Relaxed structures from a DFT study of interstitial H near the interface of amorphous HfO2 on monolayer WS2

They can include metastable forms and reference structures, such as a clean host or a free molecule. Learned potentials proposed many of the starting structures, and made any amorphous part.

A periodic cell (H9Hf46O96S32W16, charge +1), relaxed in r2SCAN+rVV10:
199
Lattice="12.6808 0 0 0 10.9819 0 0 0 19.6542" pbc="T T T"
S 1.396 1.448 1.51
S 7.72 1.447 1.484
S 4.55 1.453 1.514
S 10.916 1.452 1.513
S 2.973 4.191 1.535
S 6.136 4.189 1.499
S 9.33 4.17 1.498
S 12.502 4.178 1.504
S 1.404 6.931 1.498
S 7.72 6.933 1.478
S 10.912 6.918 1.464
S 4.541 6.952 1.531
S 2.989 9.694 1.501
S 6.138 9.694 1.516
S 9.326 9.704 1.485
S 12.512 9.69 1.468
W 9.314 6.019 3.033
W 7.73 8.763 3.043
W 10.924 8.758 3.016
W 2.969 0.531 3.079
W 6.147 0.536 3.071
W 9.31 0.539 3.05
W 12.494 0.517 3.065
W 1.392 3.271 3.092
W 4.564 3.282 3.081
W 7.73 3.276 3.051
W 10.912 3.279 3.078
W 2.976 6.023 3.089
W 6.147 6.025 3.061
W 12.495 6.018 3.053
W 1.401 8.763 3.051
W 4.564 8.777 3.082
S 1.372 1.429 4.637
S 4.559 1.447 4.634
S 10.884 1.43 4.632
S 7.732 1.454 4.625
S 6.16 4.201 4.627
S 9.311 4.202 4.62
S 12.487 4.208 4.641
S 1.386 6.942 4.634
S 4.575 6.941 4.64
S 7.742 6.941 4.606
S 10.889 6.936 4.581
S 2.97 9.678 4.638
S 6.164 9.683 4.639
S 9.333 9.657 4.566
S 12.493 9.653 4.595
S 2.987 4.193 4.66
H 8.987 10.137 6.701
H 5.04 1.288 7.032
H 11.164 7.25 7.056
H 9.091 3.423 7.194
O 2.523 1.898 7.316
O 11.874 10.586 7.314
O 12.097 2.537 7.363
H 6.312 5.431 7.361
O 12.05 7.392 7.413
O 9.129 10.796 7.391
O 6.736 6.287 7.531
Hf 10.751 1.159 7.579
O 1.623 4.699 7.638
O 3.671 6.552 7.613
O 5.662 1.06 7.738
O 5.374 3.801 7.827
O 1.769 9.555 7.864
O 8.972 2.828 7.955
O 4.205 9.857 7.953
Hf 3.639 4.671 8.303
Hf 2.701 0.265 8.359
Hf 1.07 2.834 8.384
O 11.006 4.92 8.362
Hf 12.508 9.151 8.447
O 7.555 8.932 8.491
Hf 0.107 5.742 8.6
Hf 3.239 8.111 8.643
Hf 6.787 2.667 8.675
Hf 5.997 10.159 8.784
O 1.307 7.396 9.092
O 7.471 0.644 9.299
O 0.925 1.027 9.296
Hf 7.202 6.963 9.28
O 9.142 6.437 9.439
O 10.659 8.822 9.447
Hf 9.061 10.05 9.444
O 10.446 0.696 9.474
O 5.289 8.018 9.541
O 2.956 3.187 9.608
O 7.482 4.482 9.568
Hf 9.62 4.406 9.66
O 0.572 4.198 9.944
O 3.707 5.536 10.162
O 3.084 0.166 10.316
O 0.451 9.628 10.352
O 5.939 2.536 10.456
O 12.147 6.514 10.451
O 11.093 3.178 10.637
O 5.696 10.568 10.691
O 3.049 8.262 10.764
O 8.409 8.52 10.878
O 8.503 2.639 10.95
Hf 10.186 7.335 10.999
O 6.49 6.206 11.134
Hf 1.095 0.489 11.242
Hf 0.874 7.864 11.204
Hf 10.256 1.556 11.349
Hf 4.613 6.954 11.324
O 8.828 10.918 11.347
Hf 7.024 1.031 11.421
O 10.232 5.325 11.438
Hf 2.909 3.985 11.465
Hf 6.813 4.14 11.584
Hf 12.174 4.657 11.69
Hf 3.998 10.172 11.847
O 1.494 5.449 11.966
O 1.748 2.28 12.099
O 11.988 0.721 12.218
O 11.633 8.237 12.158
O 4.858 4.227 12.29
O 5.213 8.604 12.486
O 2.045 10.235 12.507
Hf 8.237 9.28 12.792
O 4.548 0.644 12.988
O 6.843 2.42 13.024
O 8.168 4.66 13.046
O 9.265 7.379 13.019
O 1.509 7.877 13.059
O 3.748 6.538 13.155
O 7.077 10.844 13.173
O 9.772 1.692 13.318
O 12.284 3.554 13.399
O 9.934 9.814 13.548
O 2.757 4.017 13.688
O 12.177 6.126 13.659
Hf 1.776 6.065 14.019
Hf 11.045 7.925 14.101
Hf 11.145 0.35 14.18
Hf 1.313 2.581 14.172
O 6.002 5.949 14.208
Hf 8.509 3.01 14.311
Hf 8.035 6.275 14.415
Hf 5.018 7.755 14.351
O 7.169 8.305 14.412
Hf 1.589 9.441 14.413
Hf 5.868 0.879 14.456
Hf 4.621 4.465 14.467
O 12.231 9.58 14.583
O 1.701 0.535 14.687
O 3.545 9.098 14.85
O 4.758 2.489 15.137
Hf 11.545 4.766 15.198
O 9.975 6.151 15.153
O 0.924 4.554 15.347
O 12.422 1.747 15.376
O 1.358 7.524 15.401
O 7.489 1.771 15.539
O 10.161 3.257 15.487
O 7.783 4.518 15.527
O 3.415 5.814 15.493
O 5.69 10.288 15.673
O 10.147 0.534 15.844
O 9.899 8.7 15.903
O 2.246 2.587 16.133
O 11.964 6.566 16.398
O 5.228 7.788 16.377
O 7.834 6.918 16.49
O 5.268 4.49 16.61
Hf 7.068 8.88 16.614
Hf 1.261 0.714 16.743
O 1.626 9.663 16.664
Hf 3.881 9.504 16.869
Hf 11.198 2.084 17.071
Hf 4.217 2.455 17.113
Hf 10.146 7.1 17.131
O 11.805 4.092 17.184
O 8.056 10.516 17.183
O 3.326 0.525 17.318
Hf 1.209 3.98 17.32
Hf 0.806 7.726 17.27
O 12.047 0.114 17.431
Hf 7.181 5.061 17.35
Hf 10.233 10.171 17.393
Hf 7.727 1.546 17.517
Hf 3.785 5.983 17.466
O 3.051 7.907 17.822
O 5.785 1.564 17.932
O 1.602 5.921 17.869
O 0.522 2.209 18.036
O 11.577 8.447 17.964
O 3.232 3.994 18.069
O 9.724 1.263 18.225
O 7.817 3.427 18.154
O 5.635 9.425 18.158
O 9.143 5.654 18.252
O 8.916 8.495 18.273
O 5.653 6.085 18.527
H 5.83 10.288 18.553
H 9.518 4.868 18.668
H 5.813 6.887 19.041
H 8.782 8.295 19.205

A periodic cell (H9Hf46O96S32W16, net moment 1 μB), relaxed in r2SCAN+rVV10:
199
Lattice="12.6808 0 0 0 10.9819 0 0 0 19.6542" pbc="T T T"
S 7.673 1.39 1.444
S 1.388 1.367 1.524
S 4.536 1.375 1.542
S 6.121 4.114 1.514
S 9.32 4.091 1.508
S 12.488 4.091 1.519
S 1.398 6.848 1.513
S 10.903 6.83 1.469
S 7.715 6.867 1.49
S 2.989 9.618 1.522
S 6.138 9.624 1.534
S 9.337 9.639 1.521
S 12.522 9.601 1.483
S 10.889 1.35 1.553
S 2.961 4.109 1.554
S 4.533 6.883 1.55
W 9.303 5.942 3.045
W 10.957 8.653 3.033
W 12.51 0.414 3.079
W 2.95 0.455 3.104
W 6.158 0.479 3.09
W 9.192 0.516 3.071
W 1.379 3.188 3.111
W 4.551 3.208 3.103
W 7.712 3.184 3.063
W 10.896 3.2 3.092
W 2.969 5.943 3.104
W 12.478 5.935 3.066
W 6.142 5.953 3.073
W 1.401 8.68 3.069
W 4.563 8.709 3.101
W 7.726 8.692 3.061
S 10.857 1.339 4.638
S 6.154 4.13 4.639
S 9.299 4.124 4.633
S 10.878 6.845 4.604
S 1.38 6.855 4.648
S 7.738 6.869 4.62
S 9.343 9.594 4.567
S 12.503 9.566 4.616
S 1.356 1.351 4.66
S 4.554 1.37 4.658
S 7.682 1.412 4.701
S 2.975 4.118 4.678
S 12.472 4.125 4.652
S 4.571 6.866 4.651
S 2.968 9.596 4.659
S 6.165 9.612 4.659
H 8.981 10.12 6.655
H 11.284 7.347 6.919
H 4.994 1.308 7.113
H 9.007 3.434 7.159
O 2.491 1.974 7.285
O 11.903 10.634 7.311
O 12.059 2.566 7.395
H 6.287 5.451 7.354
O 12.114 7.454 7.404
O 9.132 10.761 7.364
Hf 10.727 1.17 7.499
O 1.605 4.728 7.645
O 6.695 6.308 7.555
O 3.652 6.58 7.622
O 5.365 3.836 7.8
O 8.92 2.87 7.949
O 4.248 9.788 7.885
O 5.201 1.119 8.046
O 1.838 9.671 7.955
Hf 3.617 4.694 8.275
Hf 2.889 0.382 8.354
Hf 1.048 2.843 8.379
O 11.018 4.952 8.372
Hf 12.573 9.218 8.444
O 7.541 8.941 8.49
Hf 0.108 5.785 8.592
Hf 6.733 2.7 8.694
Hf 3.242 8.143 8.661
Hf 5.969 10.132 8.834
O 1.301 7.449 9.099
O 7.413 0.673 9.22
O 1.014 1.059 9.304
Hf 7.193 6.986 9.286
O 10.412 0.735 9.418
O 9.126 6.442 9.429
O 10.673 8.853 9.437
Hf 9.07 10.061 9.402
O 2.977 3.201 9.599
Hf 9.611 4.415 9.637
O 7.453 4.487 9.577
O 5.289 8.055 9.58
O 0.604 4.232 9.963
O 3.687 5.569 10.144
O 3.145 0.173 10.33
O 12.148 6.536 10.449
O 0.447 9.661 10.377
O 5.924 2.563 10.487
O 11.095 3.201 10.616
O 5.739 10.563 10.743
O 3.052 8.273 10.794
O 8.503 2.651 10.931
O 8.414 8.536 10.863
Hf 10.186 7.357 10.977
O 6.493 6.232 11.141
Hf 1.125 0.507 11.23
Hf 0.87 7.887 11.21
Hf 10.264 1.566 11.306
Hf 4.602 6.944 11.347
O 8.816 10.939 11.3
Hf 7.038 1.064 11.419
Hf 2.878 4.019 11.44
O 10.226 5.344 11.42
Hf 6.804 4.17 11.593
Hf 12.168 4.683 11.676
Hf 4.012 10.173 11.872
O 1.486 5.501 11.971
O 1.758 2.305 12.098
O 11.624 8.256 12.148
O 11.997 0.753 12.185
O 4.841 4.298 12.271
O 5.237 8.607 12.492
O 2.062 10.26 12.517
Hf 8.227 9.301 12.775
O 4.557 0.648 13.012
O 6.839 2.452 13.023
O 8.172 4.685 13.044
O 9.26 7.402 13.009
O 1.496 7.909 13.07
O 3.741 6.577 13.184
O 7.109 10.89 13.184
O 9.77 1.72 13.282
O 12.293 3.59 13.389
O 9.927 9.846 13.517
O 2.752 4.053 13.678
O 12.175 6.163 13.673
Hf 1.767 6.096 14.026
Hf 11.144 0.385 14.15
Hf 11.036 7.958 14.089
Hf 1.316 2.611 14.165
O 6.004 5.976 14.205
Hf 8.515 3.031 14.307
Hf 8.041 6.301 14.415
Hf 5.03 7.787 14.363
O 7.179 8.331 14.415
Hf 1.585 9.47 14.418
Hf 5.879 0.902 14.466
Hf 4.611 4.502 14.467
O 12.227 9.617 14.556
O 1.708 0.564 14.684
O 3.542 9.114 14.852
O 4.761 2.522 15.124
Hf 11.546 4.797 15.203
O 9.982 6.185 15.153
O 0.923 4.581 15.348
O 12.424 1.775 15.356
O 1.337 7.553 15.41
O 7.497 1.803 15.547
O 10.169 3.282 15.468
O 7.792 4.545 15.521
O 3.402 5.832 15.507
O 5.688 10.297 15.662
O 10.155 0.558 15.816
O 9.918 8.722 15.885
O 2.249 2.619 16.123
O 11.966 6.564 16.442
O 5.228 7.808 16.389
O 7.842 6.943 16.49
O 5.271 4.521 16.597
Hf 7.067 8.901 16.632
Hf 1.267 0.743 16.736
O 1.624 9.691 16.663
Hf 3.881 9.53 16.872
Hf 11.204 2.104 17.058
Hf 4.218 2.489 17.103
Hf 10.149 7.131 17.138
O 8.06 10.545 17.148
O 11.808 4.102 17.178
O 3.329 0.552 17.302
Hf 1.211 4.006 17.32
Hf 0.806 7.749 17.284
O 12.051 0.14 17.409
Hf 7.191 5.084 17.35
Hf 10.236 10.201 17.372
Hf 7.724 1.567 17.532
Hf 3.789 6.01 17.477
O 3.046 7.934 17.819
O 5.777 1.59 17.913
O 1.609 5.944 17.873
O 0.53 2.229 18.024
O 11.575 8.486 17.954
O 7.824 3.448 18.142
O 3.236 4.021 18.064
O 9.73 1.279 18.2
O 9.149 5.671 18.239
O 5.631 9.463 18.156
O 8.914 8.534 18.258
O 5.662 6.078 18.525
H 5.817 10.313 18.582
H 9.52 4.915 18.712
H 5.82 6.779 19.169
H 8.818 8.447 19.214

A periodic cell (H9Hf46O96S32W16, net moment 1 μB), relaxed in r2SCAN+rVV10:
199
Lattice="12.6808 0 0 0 10.9819 0 0 0 19.6542" pbc="T T T"
S 1.323 1.425 1.501
S 7.648 1.422 1.52
S 10.848 1.429 1.521
S 9.266 4.148 1.514
S 12.448 4.149 1.518
S 6.069 4.159 1.532
S 1.348 6.894 1.505
S 4.486 6.929 1.549
S 7.659 6.914 1.497
S 10.851 6.891 1.475
S 2.928 9.652 1.492
S 9.257 9.681 1.504
S 12.446 9.662 1.471
S 4.502 1.434 1.569
S 2.927 4.155 1.565
S 6.076 9.688 1.554
W 2.883 0.489 3.045
W 9.256 5.997 3.049
W 10.863 8.732 3.025
W 6.09 0.524 3.135
W 9.255 0.517 3.069
W 12.429 0.493 3.066
W 1.338 3.236 3.109
W 4.514 3.255 3.139
W 7.675 3.257 3.079
W 10.853 3.255 3.089
W 2.919 5.996 3.105
W 6.09 6.006 3.081
W 12.437 5.991 3.063
W 1.339 8.732 3.051
W 7.668 8.742 3.067
W 4.497 8.758 3.102
S 1.32 1.389 4.639
S 10.835 1.409 4.641
S 9.263 4.184 4.638
S 1.327 6.919 4.643
S 7.687 6.919 4.627
S 10.835 6.912 4.596
S 9.28 9.631 4.581
S 12.435 9.628 4.596
S 2.899 9.662 4.641
S 7.696 1.437 4.66
S 2.915 4.176 4.687
S 6.116 4.195 4.658
S 12.431 4.18 4.65
S 4.513 6.921 4.659
S 6.102 9.645 4.673
S 4.586 1.474 4.799
H 5.4 1.986 5.845
H 9.003 10.093 6.705
H 11.226 7.417 7.008
O 2.488 2.026 7.242
H 8.998 3.397 7.178
O 11.874 10.642 7.286
O 12.045 2.563 7.354
H 6.279 5.41 7.436
O 12.109 7.494 7.392
O 9.124 10.776 7.375
Hf 10.706 1.183 7.569
O 1.578 4.748 7.629
O 6.689 6.284 7.564
O 3.627 6.602 7.64
O 5.31 3.847 7.79
O 4.289 9.771 7.836
O 8.924 2.798 7.942
O 1.887 9.755 7.984
Hf 3.076 0.496 8.338
O 5.155 1.073 8.258
Hf 3.58 4.711 8.283
Hf 1.03 2.838 8.357
O 10.991 4.966 8.365
Hf 12.631 9.267 8.428
O 7.545 8.953 8.495
Hf 0.085 5.801 8.586
Hf 6.582 2.576 8.681
Hf 3.238 8.195 8.656
Hf 5.96 10.185 8.865
O 1.281 7.488 9.08
O 7.477 0.661 9.269
O 1.027 1.093 9.31
Hf 7.181 7.017 9.279
O 9.094 6.414 9.444
O 10.682 8.828 9.432
Hf 9.078 10.04 9.428
O 10.449 0.703 9.465
O 2.965 3.181 9.596
O 7.447 4.394 9.576
Hf 9.584 4.383 9.633
O 5.278 8.063 9.595
O 0.577 4.238 9.924
O 3.686 5.54 10.166
O 3.152 0.164 10.339
O 0.427 9.681 10.381
O 5.924 2.524 10.54
O 12.165 6.526 10.464
O 11.101 3.175 10.601
O 3.041 8.27 10.79
O 5.771 10.551 10.799
O 8.419 8.52 10.871
O 8.534 2.64 11.027
Hf 10.19 7.334 10.965
O 6.485 6.21 11.119
Hf 1.148 0.506 11.21
Hf 0.863 7.911 11.2
Hf 10.289 1.553 11.345
Hf 4.6 6.946 11.328
O 8.854 10.912 11.337
O 10.232 5.32 11.405
Hf 7.08 1.051 11.451
Hf 2.916 3.984 11.454
Hf 6.824 4.149 11.577
Hf 12.177 4.658 11.657
Hf 4.019 10.165 11.879
O 1.498 5.429 11.979
O 1.772 2.29 12.107
O 12.025 0.745 12.224
O 11.619 8.246 12.153
O 4.861 4.254 12.292
O 5.227 8.584 12.508
O 2.057 10.23 12.513
Hf 8.243 9.28 12.786
O 9.264 7.378 13.013
O 4.526 0.612 13.07
O 6.838 2.426 13.061
O 8.179 4.668 13.055
O 1.496 7.875 13.059
O 3.744 6.544 13.17
O 7.121 10.864 13.209
O 9.79 1.684 13.325
O 12.291 3.565 13.388
O 9.938 9.816 13.547
O 2.771 4.015 13.697
O 12.179 6.138 13.667
Hf 1.78 6.062 14.012
Hf 11.046 7.926 14.087
Hf 11.165 0.349 14.167
Hf 1.318 2.584 14.162
O 6.011 5.945 14.216
Hf 8.522 3.01 14.307
Hf 8.045 6.276 14.417
Hf 5.021 7.743 14.361
O 7.179 8.307 14.421
Hf 1.599 9.441 14.408
Hf 5.885 0.88 14.476
Hf 4.629 4.459 14.465
O 12.24 9.573 14.583
O 1.705 0.535 14.691
O 3.554 9.094 14.862
O 4.778 2.498 15.155
Hf 11.555 4.77 15.19
O 9.985 6.157 15.156
O 0.932 4.554 15.343
O 12.431 1.753 15.372
O 1.372 7.523 15.404
O 10.174 3.262 15.486
O 7.801 4.52 15.536
O 3.428 5.81 15.501
O 7.513 1.782 15.562
O 5.703 10.288 15.697
O 10.169 0.53 15.84
O 9.904 8.703 15.906
O 2.259 2.59 16.131
O 11.977 6.557 16.413
O 5.24 7.786 16.39
O 7.845 6.919 16.5
O 5.281 4.495 16.627
Hf 7.081 8.882 16.617
Hf 1.274 0.716 16.74
O 1.638 9.665 16.669
Hf 3.894 9.504 16.875
Hf 11.211 2.087 17.063
Hf 4.227 2.459 17.122
Hf 10.16 7.101 17.131
O 11.817 4.09 17.182
O 8.069 10.518 17.198
O 3.336 0.526 17.324
Hf 1.22 3.982 17.314
Hf 0.82 7.725 17.268
O 12.061 0.118 17.435
Hf 7.191 5.063 17.355
Hf 10.248 10.174 17.386
Hf 7.736 1.551 17.531
Hf 3.799 5.984 17.471
O 3.062 7.908 17.828
O 5.792 1.567 17.943
O 1.616 5.921 17.871
O 0.536 2.213 18.034
O 11.592 8.453 17.96
O 3.241 3.996 18.078
O 9.736 1.273 18.222
O 7.821 3.432 18.173
O 5.651 9.414 18.174
O 9.162 5.653 18.256
O 8.938 8.495 18.28
O 5.665 6.09 18.543
H 5.847 10.273 18.577
H 9.537 4.863 18.663
H 5.824 6.901 19.04
H 8.812 8.313 19.216

A periodic cell (H9Hf46O96S32W16, charge -1), relaxed in r2SCAN+rVV10:
199
Lattice="12.6808 0 0 0 10.9819 0 0 0 19.6542" pbc="T T T"
S 7.767 6.96 1.403
S 10.966 6.984 1.43
S 9.414 9.807 1.385
S 12.577 9.777 1.434
S 1.455 1.535 1.505
S 4.602 1.527 1.543
S 7.731 1.513 1.495
S 10.957 1.538 1.492
S 9.37 4.225 1.484
S 3.027 4.285 1.54
S 6.176 4.26 1.502
S 12.552 4.255 1.491
S 1.462 7.017 1.486
S 4.592 7.067 1.549
S 3.059 9.782 1.527
S 6.15 9.807 1.525
W 7.81 8.83 2.873
W 9.35 0.593 3.011
W 12.536 0.601 3.04
W 7.77 3.351 3.05
W 6.209 6.114 3.042
W 9.355 6.091 2.993
W 12.544 6.099 3.032
W 1.438 8.849 3.038
W 10.967 8.846 2.959
W 3.008 0.627 3.097
W 6.163 0.595 3.138
W 1.436 3.358 3.087
W 4.607 3.37 3.089
W 10.956 3.358 3.064
W 3.023 6.118 3.091
W 4.628 8.895 3.145
S 10.925 7.028 4.534
S 7.79 7.089 4.541
S 9.325 9.706 4.493
S 1.392 1.518 4.631
S 7.796 1.533 4.631
S 10.911 1.493 4.601
S 6.213 4.298 4.622
S 9.355 4.292 4.604
S 12.525 4.293 4.628
S 1.422 7.03 4.623
S 4.634 7.013 4.647
S 12.511 9.735 4.565
S 4.58 1.559 4.67
S 3.026 4.287 4.662
S 2.975 9.77 4.652
S 6.031 9.877 4.903
H 5.063 10.449 5.76
H 8.963 10.078 6.665
H 11.32 7.4 6.874
H 8.959 3.369 7.166
O 2.464 1.995 7.268
O 11.869 10.622 7.303
O 12.023 2.54 7.379
H 6.268 5.396 7.396
O 12.136 7.466 7.388
O 9.114 10.727 7.363
Hf 10.682 1.155 7.536
O 1.555 4.714 7.64
O 6.673 6.263 7.563
O 3.611 6.573 7.637
O 5.294 3.821 7.793
O 8.896 2.78 7.939
O 4.27 9.729 7.874
O 1.874 9.717 8.004
O 5.131 1.036 8.286
Hf 3.562 4.681 8.265
Hf 3.06 0.465 8.351
Hf 1.01 2.806 8.372
O 10.984 4.933 8.383
Hf 12.618 9.239 8.434
O 7.522 8.923 8.506
Hf 0.07 5.774 8.59
Hf 6.552 2.544 8.67
Hf 3.222 8.151 8.676
Hf 5.942 10.155 8.888
O 1.269 7.45 9.106
O 7.461 0.628 9.27
O 1.011 1.061 9.328
Hf 7.16 6.985 9.277
O 10.413 0.691 9.443
O 9.074 6.38 9.446
O 10.668 8.801 9.437
Hf 9.062 10.012 9.414
O 2.96 3.155 9.598
Hf 9.562 4.349 9.635
O 7.426 4.364 9.58
O 5.259 8.021 9.613
O 0.586 4.213 9.953
O 3.647 5.528 10.152
O 3.136 0.134 10.355
O 0.413 9.646 10.393
O 5.912 2.493 10.54
O 12.136 6.497 10.466
O 11.089 3.148 10.604
O 3.025 8.238 10.814
O 5.759 10.522 10.819
O 8.401 8.493 10.872
O 8.523 2.612 11.027
Hf 10.167 7.306 10.965
O 6.473 6.18 11.124
Hf 1.131 0.472 11.223
Hf 0.843 7.872 11.212
Hf 10.275 1.521 11.336
Hf 4.583 6.896 11.341
O 8.841 10.882 11.332
Hf 2.866 3.972 11.438
O 10.207 5.29 11.411
Hf 7.072 1.027 11.451
Hf 6.798 4.12 11.575
Hf 12.15 4.635 11.662
Hf 3.999 10.123 11.885
O 1.466 5.435 11.986
O 1.745 2.266 12.11
O 12.003 0.714 12.225
O 11.595 8.214 12.157
O 4.824 4.253 12.27
O 5.217 8.547 12.509
O 2.04 10.202 12.527
Hf 8.216 9.251 12.785
O 9.238 7.35 13.014
O 4.5 0.56 13.092
O 6.809 2.402 13.059
O 8.155 4.637 13.053
O 1.467 7.855 13.076
O 3.715 6.524 13.185
O 7.109 10.845 13.215
O 9.765 1.656 13.318
O 12.268 3.545 13.392
O 9.912 9.787 13.547
O 2.739 3.996 13.69
O 12.153 6.116 13.679
Hf 1.751 6.042 14.025
Hf 11.017 7.904 14.092
Hf 11.134 0.323 14.172
Hf 1.291 2.561 14.165
O 5.986 5.919 14.206
Hf 8.495 2.98 14.309
Hf 8.02 6.246 14.416
Hf 5.002 7.721 14.367
O 7.158 8.278 14.423
Hf 1.574 9.417 14.422
Hf 5.863 0.847 14.484
Hf 4.598 4.439 14.46
O 12.213 9.549 14.583
O 1.678 0.511 14.694
O 3.53 9.067 14.872
O 4.749 2.473 15.14
Hf 11.527 4.746 15.2
O 9.961 6.135 15.158
O 0.905 4.53 15.35
O 12.402 1.728 15.37
O 1.341 7.499 15.418
O 10.149 3.236 15.481
O 7.772 4.49 15.53
O 3.395 5.779 15.505
O 7.49 1.753 15.567
O 5.682 10.257 15.709
O 10.143 0.5 15.843
O 9.876 8.679 15.909
O 2.228 2.567 16.128
O 11.952 6.527 16.43
O 5.216 7.752 16.388
O 7.818 6.882 16.493
O 5.254 4.469 16.608
Hf 7.063 8.844 16.638
Hf 1.249 0.692 16.744
O 1.612 9.642 16.677
Hf 3.878 9.481 16.886
Hf 11.184 2.058 17.067
Hf 4.2 2.442 17.112
Hf 10.133 7.08 17.135
O 11.79 4.061 17.184
O 8.044 10.492 17.197
O 3.314 0.503 17.313
Hf 1.192 3.957 17.321
Hf 0.793 7.702 17.283
O 12.035 0.093 17.431
Hf 7.169 5.031 17.356
Hf 10.217 10.151 17.407
Hf 7.705 1.518 17.544
Hf 3.773 5.96 17.475
O 3.033 7.882 17.824
O 5.761 1.563 17.93
O 1.589 5.896 17.877
O 0.511 2.185 18.033
O 11.559 8.437 17.959
O 3.213 3.971 18.069
O 9.713 1.241 18.219
O 7.814 3.402 18.157
O 9.138 5.62 18.234
O 5.632 9.335 18.181
O 8.887 8.461 18.269
O 5.632 6.031 18.532
H 9.507 4.858 18.697
H 5.832 10.113 18.721
H 5.777 6.758 19.152
H 8.734 8.267 19.201
